First-principles data

Formula; Symmetry; Case; Functional; Remark; Overall reaction energy per atom removed [eV]
ZnCl2 bulk; Pna21; etch reaction ZnCl2(s) + TMEDA(g) → ZnCl2(TMEDA)(g) (TMEDA = tetramethylethylenediamine); RPBE//r²SCAN+rVV10; only r2SCAN+rVV10 has a lab check's verdict; -0.58